Calculated properties

aqueous-phase Si–N bond breaking by H3PO4 in silicon nitride modeled by the Si(NH2)F2-NH2 cluster, 3 added explicit waters, c(etchant) = 1 mol/L, along the associative path by ωB97M-V/SMD//B3LYP-D4 (remark: this method missed its lab check; the change with temperature is unreliable; ωB97M-V's Si-N barriers are far below those from measured etch rates) -> Gibbs energy barrier at 80 °C (largest rise from the reactants or any minimum reached first) 53.7 kJ/mol, log10 of the Eyring rate per bond in s⁻¹ (80 °C, 1 mol/L of etchant) 4.9, Gibbs energy barrier at 160 °C (largest rise from the reactants or any minimum reached first) 54.2 kJ/mol, log10 of the Eyring rate per bond in s⁻¹ (160 °C, 1 mol/L of etchant) 6.4
aqueous reaction of water with the SiGe model cluster GeH(SiH3)2-SiH3 that breaks the Ge–Si bond, direct mechanism in pure water, no adduct, 3 extra explicit H2O by ωB97M-V/SMD//B3LYP-D4 (remark: this method missed its lab check; the change with temperature is unreliable; ωB97M-V's barriers for Ge and SiGe are far above those from measured etch rates) -> Gibbs energy barrier at 80 °C (largest rise from the reactants or any minimum reached first) 209.5 kJ/mol, log10 of the Eyring rate per bond in s⁻¹ (80 °C, in pure water) -18.1, Gibbs energy barrier at 160 °C (largest rise from the reactants or any minimum reached first) 221.9 kJ/mol, log10 of the Eyring rate per bond in s⁻¹ (160 °C, in pure water) -13.8
hydrolytic cleavage of the boron–nitrogen bond of the SiBN model compound B(OH)2-NHSiH3 by H3O⁺ in aqueous acid, 3 added explicit waters, c(etchant) = 1 mol/L, along the associative path by ωB97M-V/SMD//B3LYP-D4 (remark: this method missed its lab check; the change with temperature is unreliable) -> Gibbs energy barrier at 80 °C (largest rise from the reactants or any minimum reached first) 58.4 kJ/mol, log10 of the Eyring rate per bond in s⁻¹ (80 °C, 1 mol/L of etchant) 4.2, Gibbs energy barrier at 160 °C (largest rise from the reactants or any minimum reached first) 72.8 kJ/mol, log10 of the Eyring rate per bond in s⁻¹ (160 °C, 1 mol/L of etchant) 4.2
the aqueous cleavage of the Sn-O bond of Sn(CH3)(OH)2-OSn(OH)2CH3 (a cluster model of a tin-oxo resist) by F⁻, 3 further explicit waters, etchant at 1 mol/L, a path on which the metal first binds the new group by ωB97M-V/SMD//B3LYP-D4 (remark: this method missed its lab check; the change with temperature is unreliable; the metal has fewer neighbors than in many solids, so may react far more easily than its film; the metal may hold too few waters; ωB97M-V's barriers on metals are below measured ones; forms with a further bridge, which can be much lower, were left out) -> Gibbs energy barrier at 80 °C (largest rise from the reactants or any minimum reached first) 36.4 kJ/mol, log10 of the Eyring rate per bond in s⁻¹ (80 °C, 1 mol/L of etchant) 7.5
Si–O bond cleavage in Si(OH)3-OSiH3 (SiO2 cluster model) by HF2⁻ and NH4⁺ in aqueous solution, microsolvated by 3 additional H2O, c(preassociated etchant) = 1 mol/L, associative path by ωB97M-V/SMD//B3LYP-D4 (remark: this method missed its lab check; the change with temperature is unreliable) -> Gibbs energy barrier at 80 °C (largest rise from the reactants or any minimum reached first) 61.4 kJ/mol, log10 of the Eyring rate per bond in s⁻¹ (80 °C, 1 mol/L of preassociated etchant) 3.8
Si–Si hydrolysis of Si(SiH3)F2-SiH3 (silicon cluster model, aqueous, NH3-assisted), 3 added explicit waters, c(etchant) = 1 mol/L, along the associative path by ωB97M-V/SMD//B3LYP-D4 (remark: this method missed its lab check; the change with temperature is unreliable) -> Gibbs energy barrier at 80 °C (largest rise from the reactants or any minimum reached first) 45.1 kJ/mol, log10 of the Eyring rate per bond in s⁻¹ (80 °C, 1 mol/L of etchant) 6.2
aqueous-phase scission of the Si-O linkage by HF2⁻ in the Si(CH3)(OH)2-OSiH3 cluster representing an organosilicate low-κ dielectric, 3 added explicit waters, c(etchant) = 1 mol/L, along the associative path by ωB97M-V/SMD//B3LYP-D4 (remark: this method missed its lab check; the change with temperature is unreliable) -> Gibbs energy barrier at 80 °C (largest rise from the reactants or any minimum reached first) 68.6 kJ/mol, log10 of the Eyring rate per bond in s⁻¹ (80 °C, 1 mol/L of etchant) 2.7
HF2⁻-induced Si–Si cleavage of Si(OH)F2-SiH3 in water (cluster model for Si), 3 added explicit waters, c(etchant) = 1 mol/L, along the associative path by ωB97M-V/SMD//B3LYP-D4 (remark: this method missed its lab check; the change with temperature is unreliable) -> Gibbs energy barrier at 80 °C (largest rise from the reactants or any minimum reached first) 62.6 kJ/mol, log10 of the Eyring rate per bond in s⁻¹ (80 °C, 1 mol/L of etchant) 3.6
aqueous oxidation of the Si-Si bond of SiH(SiH3)2-SiH3 (a cluster model of silicon) by H2O2 with F⁻, +3 explicit H2O, [preassociated etchant] = 1 M, stepwise oxidation by ωB97M-V/SMD//B3LYP-D4 (remark: this method missed its lab check; the change with temperature is unreliable) -> Gibbs energy barrier at 80 °C (largest rise from the reactants or any minimum reached first) 117.4 kJ/mol, log10 of the Eyring rate per bond in s⁻¹ (80 °C, 1 mol/L of preassociated etchant) -4.5
the aqueous cleavage of the Si-Si bond of SiH(OH)-Si on an edge of a ten-atom cage cut from silicon and capped with H, as on a (100) face (a cluster model of silicon) by OH⁻, 3 further explicit waters, etchant at 1 mol/L, associative path by ωB97M-V/SMD//B3LYP-D4 (remark: this method missed its lab check; the change with temperature is unreliable) -> Gibbs energy barrier at 80 °C (largest rise from the reactants or any minimum reached first) 58.8 kJ/mol, log10 of the Eyring rate per bond in s⁻¹ (80 °C, 1 mol/L of etchant) 4.2
neutral aqueous hydrolysis of Si(SiH3)2(OH)-H (a molecular model of silicon) at the Si–H bond, model with 3 extra explicit waters, reacting associatively in pure water by ωB97M-V/SMD//B3LYP-D4 (remark: this method missed its lab check; the change with temperature is unreliable) -> Gibbs energy barrier at 80 °C (largest rise from the reactants or any minimum reached first) 108.7 kJ/mol, log10 of the Eyring rate per bond in s⁻¹ (80 °C, in pure water) -3.2, Gibbs energy barrier at 160 °C (largest rise from the reactants or any minimum reached first) 122.1 kJ/mol, log10 of the Eyring rate per bond in s⁻¹ (160 °C, in pure water) -1.8
the aqueous cleavage of the Si-Ge bond of SiH(GeH3)2-GeH3 (a cluster model of SiGe) by F⁻, 3 further explicit waters, etchant at 1 mol/L, associative path by ωB97M-V/SMD//B3LYP-D4 (remark: this method missed its lab check; the change with temperature is unreliable; ωB97M-V's barriers for Ge and SiGe are far above those from measured etch rates) -> Gibbs energy barrier at 80 °C (largest rise from the reactants or any minimum reached first) 103.4 kJ/mol, log10 of the Eyring rate per bond in s⁻¹ (80 °C, 1 mol/L of etchant) -2.4
the aqueous cleavage of the Ge-Si bond of Ge(SiH3)F2-SiH3 (a cluster model of SiGe) by HF2⁻, 3 further explicit waters, etchant at 1 mol/L, associative path by ωB97M-V/SMD//B3LYP-D4 (remark: this method missed its lab check; the change with temperature is unreliable; B3LYP-D4 and ωB97M-V disagree, so the saddle may be misplaced; ωB97M-V's barriers for Ge and SiGe are far above those from measured etch rates) -> Gibbs energy barrier at 80 °C (largest rise from the reactants or any minimum reached first) 152.2 kJ/mol, log10 of the Eyring rate per bond in s⁻¹ (80 °C, 1 mol/L of etchant) -9.6
aqueous oxidation of the Si-H bond of Si(NH2)3-H (a cluster model of hydrogen-rich nitride or polysilazane) by H2O2, stepwise oxidative pathway, 1 M etchant, 3 added explicit waters by ωB97M-V/SMD//B3LYP-D4 (remark: this method missed its lab check; the change with temperature is unreliable; probably overstates the barrier, as another protonated group would leave first) -> Gibbs energy barrier at 80 °C (largest rise from the reactants or any minimum reached first) 67.3 kJ/mol, log10 of the Eyring rate per bond in s⁻¹ (80 °C, 1 mol/L of etchant) 2.9
Si–Ge oxidation reaction between HO2⁻ and the SiH2(OH)–Ge(GeH3)3 molecular cluster model of SiGe in aqueous solution, stepwise oxidative pathway, 1 M etchant, 3 added explicit waters by ωB97M-V/SMD//B3LYP-D4 (remark: this method missed its lab check; the change with temperature is unreliable; ωB97M-V's barriers for Ge and SiGe are far above those from measured etch rates) -> Gibbs energy barrier at 80 °C (largest rise from the reactants or any minimum reached first) 31.1 kJ/mol, log10 of the Eyring rate per bond in s⁻¹ (80 °C, 1 mol/L of etchant) 8.3
aqueous cleavage of the Si-O bond of Si(OH)2-O in the ring Si(OH)2O(SiH2O) (a cluster model of strained SiO2) by HF with H3O⁺, microsolvated by 3 additional H2O, c(preassociated etchant) = 1 mol/L, associative path by ωB97M-V/SMD//B3LYP-D4 (remark: this method missed its lab check; the change with temperature is unreliable) -> Gibbs energy barrier at 80 °C (largest rise from the reactants or any minimum reached first) 46.6 kJ/mol, log10 of the Eyring rate per bond in s⁻¹ (80 °C, 1 mol/L of preassociated etchant) 6.0
reaction in which peracetic acid oxidizes the Ge–Si bond of the SiGe model cluster Ge(SiH3)(OH)2–SiH3 in water, stepwise oxidative pathway, 1 M etchant, 3 added explicit waters by ωB97M-V/SMD//B3LYP-D4 (remark: this method missed its lab check; the change with temperature is unreliable; ωB97M-V's barriers for Ge and SiGe are far above those from measured etch rates) -> Gibbs energy barrier at 80 °C (largest rise from the reactants or any minimum reached first) 86.0 kJ/mol, log10 of the Eyring rate per bond in s⁻¹ (80 °C, 1 mol/L of etchant) 0.1
oxidative reaction of CH3C(O)OOH with the Si–Si linkage of the silicon model cluster SiH2(OH)–SiH2SiH3 in aqueous medium, stepwise oxidative pathway, 1 M etchant, 3 added explicit waters by ωB97M-V/SMD//B3LYP-D4 (remark: this method missed its lab check; the change with temperature is unreliable) -> Gibbs energy barrier at 80 °C (largest rise from the reactants or any minimum reached first) 96.7 kJ/mol, log10 of the Eyring rate per bond in s⁻¹ (80 °C, 1 mol/L of etchant) -1.4
aqueous cleavage of the Si-Si bond of SiH3-SiH3 (a cluster model of silicon) by acid hydrolysis with H3O⁺, 3 additional explicit water molecules, 1 M etchant, direct pathway without adduct formation by ωB97M-V/SMD//B3LYP-D4 (remark: this method missed its lab check; the change with temperature is unreliable; probably too high, as the hydronium must stay beside the bond) -> Gibbs energy barrier at 80 °C (largest rise from the reactants or any minimum reached first) 182.3 kJ/mol, log10 of the Eyring rate per bond in s⁻¹ (80 °C, 1 mol/L of etchant) -14.1, Gibbs energy barrier at 160 °C (largest rise from the reactants or any minimum reached first) 196.3 kJ/mol, log10 of the Eyring rate per bond in s⁻¹ (160 °C, 1 mol/L of etchant) -10.7
the aqueous cleavage of the Si-H bond of Si(NH2)3-H (a cluster model of hydrogen-rich nitride or polysilazane) by water, 3 further explicit waters, in pure water, associative path by ωB97M-V/SMD//B3LYP-D4 (remark: this method missed its lab check; the change with temperature is unreliable; probably overstates the barrier, as another protonated group would leave first) -> Gibbs energy barrier at 80 °C (largest rise from the reactants or any minimum reached first, even off the path) 91.7 kJ/mol, log10 of the Eyring rate per bond in s⁻¹ (80 °C, in pure water) -0.7, Gibbs energy barrier at 160 °C (largest rise from the reactants or any minimum reached first, even off the path) 95.5 kJ/mol, log10 of the Eyring rate per bond in s⁻¹ (160 °C, in pure water) 1.4
OH⁻-mediated Ge–O bond scission in the GeO2 model cluster Ge(OH)2F-OGe(OH)3 in water, 3 added explicit waters, c(etchant) = 1 mol/L, along the associative path by ωB97M-V/SMD//B3LYP-D4 (remark: this method missed its lab check; the change with temperature is unreliable) -> Gibbs energy barrier at 80 °C (largest rise from the reactants or any minimum reached first) 58.7 kJ/mol, log10 of the Eyring rate per bond in s⁻¹ (80 °C, 1 mol/L of etchant) 4.2
the aqueous oxidation of the Si-Si bond of Si(OH)3-SiH3 (a cluster model of silicon) by HOCl, 3 further explicit waters, etchant at 1 mol/L, one-step oxidation by ωB97M-V/SMD//B3LYP-D4 (remark: this method missed its lab check; the change with temperature is unreliable) -> Gibbs energy barrier at 80 °C (largest rise from the reactants or any minimum reached first) 86.4 kJ/mol, log10 of the Eyring rate per bond in s⁻¹ (80 °C, 1 mol/L of etchant) 0.1
aqueous cleavage of the Si-O bond of Si(OH)2-O in the ring Si(OH)2O(Si(OH)2O)3 (a cluster model of SiO2) by H3PO4, 3 added explicit waters, c(etchant) = 1 mol/L, along the associative path by ωB97M-V/SMD//B3LYP-D4 (remark: this method missed its lab check; the change with temperature is unreliable) -> Gibbs energy barrier at 80 °C (largest rise from the reactants or any minimum reached first) 70.3 kJ/mol, log10 of the Eyring rate per bond in s⁻¹ (80 °C, 1 mol/L of etchant) 2.5, Gibbs energy barrier at 160 °C (largest rise from the reactants or any minimum reached first) 89.8 kJ/mol, log10 of the Eyring rate per bond in s⁻¹ (160 °C, 1 mol/L of etchant) 2.1
aqueous reaction of HF2⁻ and NH4⁺ with Si(NH2)3-N(SiH3)2 (a model cluster for Si3N4) that breaks the Si–N bond, microsolvated by 3 additional H2O, c(preassociated etchant) = 1 mol/L, associative path by ωB97M-V/SMD//B3LYP-D4 (remark: this method missed its lab check; the change with temperature is unreliable; probably overstates the barrier, as another protonated group would leave first; a lower path may exist; ωB97M-V's Si-N barriers are far below those from measured etch rates) -> Gibbs energy barrier at 80 °C (largest rise from the reactants or any minimum reached first, even off the path) 102.8 kJ/mol, log10 of the Eyring rate per bond in s⁻¹ (80 °C, 1 mol/L of preassociated etchant) -2.3